Calculated properties

crystal; case; functional; remark; result
SiO2 (amorphous, 4.1 surface OH per nm²); "S atom (in CH3O3S; bonded to 3 O and C) of the adsorbed product of the step OH* + MeSO3H → O3SMe* + H2O, adsorbed at an areal density of 0.69/nm²"; r2SCAN+rVV10; "one small patch, and a learned potential made the glass; the surface is metastable, as it has a lower form; the product may have lower forms"; "length of the shortest sulfur–oxygen bond 1.43 angstrom; largest bonded S–O distance 1.58 angstrom; bonded S–C distance 1.76 angstrom; height above the topmost non-hydrogen atom of the adsorbate-free surface -0.2 angstrom"
amorphous InGaZnO4; "O atom (bonded to 2 In, 1 Ga and 1 Zn; 3.22 Å from the defect) at interstitial H (charge -1; as H on metal; nearest metals Zn at 1.7 Å, In at 2.1 Å, Zn at 2.9 Å, Ga at 3.0 Å and In at 3.2 Å)"; HSE06 on r2SCAN geometries; "such values missed their lab check; a learned potential made the glass; usually not the lowest form at this charge; includes a lasting rearrangement of the glass"; electric quadrupole coupling constant C_Q of the O-17 nucleus -2.25 MHz